DFT results

Within PBEsol on HSE06 geometries, a vanadium substitutional on Zr in monoclinic zirconium(IV) oxide (charge -2, spin 3/2, about C1 symmetry, nucleus: O with 3 Zr at 2.10 to 2.23 Å and 1 V at 2.26 Å, 2.26 Å from the atom with the most spin) is found to have an a<sub>iso</sub>(¹⁷O) of -1.46 MHz, a ¹⁷O dipolar hyperfine coupling T (A∥ = a<sub>iso</sub> + 2T) of 0.72 MHz, an eQV_zz/h at the ¹⁷O nucleus of 0.46 MHz and a site spin magnetisation (Voronoi-cell integration) of 0.036 electrons.